First-principles data

When a C atom (bonded to 2 H and 2 C; the lower in binding energy of 2 such) of intact adsorbed BuSH on dried amorphous SiO₂ surface with strained, exposed Si and a free OH density of 1.4 nm⁻² (adsorption density 0.69 nm⁻²) is calculated with HSE06 ΔSCF on r2SCAN+rVV10 geometries (remark: not checked against measurements; one small patch, and a learned potential made the glass; the surface is metastable, as it has a lower form), the core-level C 1s binding-energy shift (relative to C bonded to 2 H and 2 C in gaseous BuSH, 1.52 and 1.53 Å from its heavy neighbours) is 0.05 eV.